First-principles data

* an O vacancy with added Cl near the interface of amorphous La2O3 on amorphous SiO2, 1.8 Å into the amorphous La2O3 from interface 1: HSE06 (remark: one site in one model; includes a wider rearrangement of the stack; not checked against measurements) chlorine binding energy (positive when bound, relative to the free atom) for E_F at the bottom of the conduction band of amorphous La₂O₃ 5.43 eV
* Si dangling bond (backed by two O and one Si) with added Cl near the interface of SiO2 on Si(111), 1.4 Å into the amorphous SiO2 from interface 1: HSE06 (remark: one site in one model; the site was built around H, so may be tight; a lower structure may be missing; not checked against measurements) binding energy of Cl relative to a free Cl atom (positive if bound), charge state 0 before and after binding 4.54 eV, E_b vs. free Cl atom (E_F = E_V of Si, positive if bound) 3.91 eV, BE relative to gas-phase atomic Cl (E_F = (E_C + E_V)/2 of Si, positive = favorable binding) 4.47 eV, E_b vs. free Cl atom (E_F = E_C of Si, positive if bound) 4.54 eV
* near-interface Ga dangling bond (three N neighbours) with an extra Cl, Si₃N₄ on polar-face Al₀.₂₅Ga₀.₇₅N, 0.6 Å into the Al0.25Ga0.75N from interface 1, the metal face, (0001), of Al0.25Ga0.75N against Si3N4: r²SCAN (remark: one site in one model; the site was built around H, so may be tight; a lower structure may be missing; the passivant also bonds to other atoms; not checked against measurements) binding energy of Cl relative to a free Cl atom (positive if bound), charge state 0 before and after binding 3.58 eV, Cl binding energy E_b (free-atom reference, positive if bound, E_F at Al₀.₂₅Ga₀.₇₅N midgap) 2.84 eV
* Se vacancy–Cl complex near the amorphous HfO₂/monolayer WSe₂ interface, 1.6 Å into the monolayer WSe2 from interface 1: HISS (remark: one site in one model; its depth differs with its charge; not checked against measurements) binding energy of Cl relative to a free Cl atom (positive if bound), charge state -1 before and after binding 3.06 eV, binding energy of Cl relative to a free Cl atom (positive if bound), charge state -2 before and after binding 3.66 eV, atomic Cl binding energy (positive if bound), E_F at the CBM of single-layer WSe₂ 3.66 eV
* an N vacancy with added Cl near the interface of Si2N2O on Si(001), 0.2 Å into the Si from interface 1: HISS (remark: one site in one model; the defect moves or rebonds away from this site; not checked against measurements) binding energy of Cl relative to a free Cl atom (positive if bound), charge state +1 before and after binding 2.07 eV, E_b vs. free Cl atom (E_F = E_V of Si, positive if bound) 2.50 eV, BE relative to gas-phase atomic Cl (E_F = (E_C + E_V)/2 of Si, positive = favorable binding) 2.07 eV